Calculated properties

formula, space group, theory, result
trigonal Y2O2(CN2), P-3m1, HSE06, calculated direct gap Eg^dir 5.22 eV
orthorhombic TaOI2, Pmmn, HSE06, calculated direct gap Eg^dir 1.87 eV
hexagonal rubidium mercury telluride (Rb6HgTe4), P63mc, HSE06, calculated direct gap Eg^dir 1.95 eV; calculated Eg^SOC 1.77 eV
tetragonal TlFeOF2, P4/mmm, HSE06, calculated direct gap Eg^dir 2.78 eV
orthorhombic Cs2GeBrCl3, Aem2, HSE06, calculated direct gap Eg^dir 2.86 eV
RaSrHfSnO6, Pmmm, HSE06, calculated direct gap Eg^dir 5.16 eV; density 8.29 g/cc; decomposition energy (negative if stable) 25 meV per atom
La2PtGeI2, P3m1, HSE06, calculated direct gap Eg^dir 0.78 eV
KAlBr4, P212121, HSE06, calculated direct gap Eg^dir 5.58 eV